Computed values

DFT (r2SCAN) run on vacancy-compensated Mg-doped Pca2₁ HfO2, Mg on 6.25% of cation sites and vacancies on 3.12% of O sites, (111)-oriented film at -2% epitaxial strain, biaxial, one Hf30Mg2O62 special quasirandom structure, uniform switching through the Pbcm phase, oxygen ions passing through the cation planes (remark: the same calculation in r2SCAN+rVV10 missed its lab check; real films switch at far lower fields) finished: intrinsic E_c from the steepest slope of the path (forward) = 24.7 MV/cm, intrinsic coercive field from the maximum slope of the switching path, backward = 17.6 MV/cm
DFT (r2SCAN) run on Be-Hf co-doped wurtzite GaN with 4.17% Be and 4.17% Hf on the cation sites, stress-free, one Ga44Be2Hf2N48 SQS, homogeneous ferroelectric reversal along the path through the layered-hexagonal nonpolar reference (remark: the same calculation in r2SCAN+rVV10 missed its lab check; real films switch at far lower fields) finished: intrinsic E_c from the steepest slope of the path (forward) = 33.4 MV/cm, intrinsic coercive field from the maximum slope of the switching path, backward = 33.4 MV/cm
r2SCAN+rVV10 run on ZnO (wurtzite), Ca content 8.33% of cation sites, Zn44Ca4O48 SQS (one configuration), (0001) film strained biaxially by +1%, homogeneous +P to -P or reverse switching through the layered hexagonal structure (remark: this method missed its lab check; real films switch at far lower fields) finished: intrinsic E_c from the steepest slope of the path (forward) = 21.4 MV/cm, intrinsic coercive field from the maximum slope of the switching path, backward = 21.3 MV/cm
DFT (LDA) run on ZnO (wurtzite), Cd content 8.33% of cation sites, Zn44Cd4O48 SQS (one configuration), (0001) film strained biaxially by +2%, homogeneous +P to -P or reverse switching through the layered hexagonal structure (remark: the same calculation in r2SCAN+rVV10 missed its lab check; real films switch at far lower fields) finished: intrinsic E_c from the steepest slope of the path (forward) = 20.4 MV/cm, intrinsic coercive field from the maximum slope of the switching path, backward = 20.4 MV/cm
DFT-PBEsol run on wurtzite AlN:O with 6.25% anion-site substitution and 2.08% of cation sites vacant for charge compensation, (0001) film at +1% biaxial strain, Al47N45O3 cell, uniform polarization reversal through the layered hexagonal structure (remark: the same calculation in r2SCAN+rVV10 missed its lab check; real films switch at far lower fields) finished: intrinsic E_c from the steepest slope of the path (forward) = 30.5 MV/cm, intrinsic coercive field from the maximum slope of the switching path, backward = 30.5 MV/cm
DFT (LDA) run on vacancy-compensated Y-doped Pca2₁ HfO2, Y on 6.25% of cation sites and vacancies on 1.56% of O sites, (001) film, -2% biaxial strain, Hf30Y2O63 SQS cell, homogeneous polarization switching via the tetragonal phase (remark: the same calculation in r2SCAN+rVV10 missed its lab check; real films switch at far lower fields) finished: intrinsic E_c from the steepest slope of the path (forward) = 13.5 MV/cm, intrinsic coercive field from the maximum slope of the switching path, backward = 10.2 MV/cm